Simulation summary

Compound & Case & Theory & Remark & Average adsorption energy per adsorbate at a coverage of 8.5 nm⁻² (negative if bound) [eV] & Average adsorption energy per adsorbate at a coverage of 10.7 nm⁻² (negative if bound) [eV] & Average adsorption energy per adsorbate at a coverage of 12.8 nm⁻² (negative if bound) [eV] \\
\hline
an adlayer of CO on Al/Cu-terminated θ-CuAl2(101) & 1.41 nm² cell & rev-vdW-DF2 & not checked against measurements; the surface itself rearranges & -0.81 & -0.75 & -0.68 \\